Q: What does DFT-HSE06 give for CuAgZnSiSTe3 (P1) (ε_biax = -0.8% in the (001) plane)?
A: The maximum first-shell Ag–neighbour separation r_max is 2.766 Å and the strain perpendicular to the (001) plane is 0.953 %.

Task: estimate the DFT-r2SCAN result for NaAg2BiBr3Cl3 (P1).
Answer: maximum first-shell Ag–neighbour separation r_max 3.003 Å

Q: What does DFT-r2SCAN give for ε-Ag3Sn (Pmmn)?
A: The maximum first-shell Ag–neighbour separation r_max is 3.047 Å.

Task: estimate the HSE06+D3 result for AgHS (Aem2).
Answer: maximum first-shell Ag–neighbour separation r_max 2.369 Å

Task: estimate the DFT-r2SCAN result for MgAg2Al2 (C2/m) (+1.2% biaxial strain in the (001) plane).
Answer: maximum first-shell Ag–neighbour separation r_max 3.081 Å and strain perpendicular to the (001) plane -1.597 %

Task: estimate the DFT-r2SCAN result for Au4AgSn3 (Pmm2).
Answer: maximum first-shell Ag–neighbour separation r_max 2.836 Å

Task: estimate the DFT-r2SCAN result for orthorhombic AgCNS (ε_biax = -3% in the (001) plane).
Answer: maximum first-shell Ag–neighbour separation r_max 2.196 Å

Q: What does DFT-r2SCAN give for Ag3Sb (Pmmn)?
A: The maximum first-shell Ag–neighbour separation r_max is 3.141 Å.